Task: estimate the r²SCAN result for Lu2O2Se [P-3m1].
Answer: conduction-band density of states effective mass 0.49 m_0, hole density-of-states effective mass 2.03 m_0, minimum interband spacing to the next-higher band over near-edge electron states 1.82 eV, effective electron mass m_n* in the direction of lowest mass 0.46 m_0, heaviest principal electron mass 0.47 m_0 and absolute CBM offset between spin channels 0.00 eV

Task: estimate the r2SCAN+rVV10 result for BaSn3O4 [P-62c].
Answer: conduction-band density of states effective mass 0.79 m_0, hole density-of-states effective mass 1.88 m_0, minimum interband spacing to the next-higher band over near-edge electron states 0.00 eV, effective electron mass m_n* in the direction of lowest mass 0.74 m_0, heaviest principal electron mass 0.77 m_0 and absolute CBM offset between spin channels 0.00 eV

Task: estimate the r2SCAN+rVV10 result for Li2TeCl6 [P-31m].
Answer: conduction-band density of states effective mass 2.41 m_0, hole density-of-states effective mass 1.80 m_0, minimum interband spacing to the next-higher band over near-edge electron states 0.00 eV, effective electron mass m_n* in the direction of lowest mass 0.60 m_0, heaviest principal electron mass 1.09 m_0 and absolute CBM offset between spin channels 0.00 eV

Task: estimate the a calculation of effective masses (r2SCAN on HSE06's structure, without spin-orbit coupling) result for BaSr2Nb2O8 [R-3m].
Answer: conduction-band density of states effective mass 0.48 m_0, hole density-of-states effective mass 4.39 m_0, ⟨m_h*⟩ 2.14 m_0, minimum interband spacing to the next-higher band over near-edge electron states 0.35 eV, effective electron mass m_n* in the direction of lowest mass 0.41 m_0 and heaviest principal electron mass 0.70 m_0